Computed values

At the MS-PBEl level, a (100)-oriented Ti₈Ta surface [I4/mmm] (8.7 Å film) shows a density of states within about 0.2 eV of the Fermi energy of 1.422 states/eV per atom. At the AM05 level, a V_Ru× center in WRu₃Ge₄ [R3] (32-atom cell, from the pure elements) (remark: doubtful: it includes the strain energy of another functional's geometry) shows an E_form of 1.13 eV.